Simulation summary

| Formula | Symmetry | Case | Method | Remark | Result |
|---|---|---|---|---|---|
| OH-terminated α-cristobalite SiO2(101) with 4.9 OH nm⁻² as single silanols | - | reaction O-Si(SiCl3)Cl2* + H2O → O-SiCl2(OH)* + SiHCl3 (co-reactant's ligand exchange; following O-H* + Si2Cl6 → O-Si(SiCl3)Cl2* + HCl; the grafted Si is bonded to one O of the surface; SiCl3 = trichlorosilyl), in-plane supercell area of 1.63 nm² | r2SCAN+rVV10 | - | zero-point correction to the adsorption energy before reaction 0.10 eV |
| 2H-MoTe2 | P63/mmc | interstitial N, with the pure elements as reservoirs | HSE06 hybrid DFT | not converged with the cell's size; a lower state may be missing; not checked against measurements | formation energy with Fermi level at valence band top (charge -1) 3.25 eV |
| stepped Pt(100) surface with a single Sn adatom at a close-packed step | - | - | transition-state theory on r2SCAN+rVV10 | this method missed its lab check on barriers; the program warned about an electronic state | rate per path of hopping on the terrace (25 °C) 0.022 s⁻¹; rate per path of hopping on the terrace (100 °C) 15 s⁻¹; rate per path of hopping on the terrace (250 °C) 25000 s⁻¹; rate per path of hopping on the terrace (400 °C) 1.5e+06 s⁻¹ |
| Ni solute at the bcc Mo Σ3 (110) twist boundary | - | taking the place of molybdenum atoms, 2.37 solute atoms per square nanometre | LAK + Landauer transport | the same calculation in r2SCAN missed its lab check on pure metals' clean boundaries; may not be converged | specific resistance added to the clean boundary's 0.091 fΩ m²; specific resistance 0.883 fΩ m²; mean electron reflection probability 49.5 %; Landauer conductance per area 0.5611 ×10¹⁵ S/m² |